Simulation summary

TaMoCo6 (P4/mmm)
functional: PBE
lattice constant a: 3.609 Å
lattice constant c: 7.222 Å
density: 11.13 g/cm³
mean distance to the nearest neighbour: 2.527 Å
shortest distance from Ta to its first shell of neighbours: 2.552 Å
longest distance from Ta to its first shell of neighbours: 2.587 Å

Al5PAs2Sb2 (Cm)
functional: PBE
electron effective mass: 0.37 m_e

orthorhombic Hf₂TiWO₈ (Pmmm, No. 47), uniaxially strained by +2.4% along [100]
functional: HSE06
computed band gap: 0.00 eV

orthorhombic Fe₂CuPt₃Ni₂ (Pmmm, No. 47)
functional: PET-OMat-S (machine-learned potential)
remark: not the ground state
formation energy: -0.15 eV/atom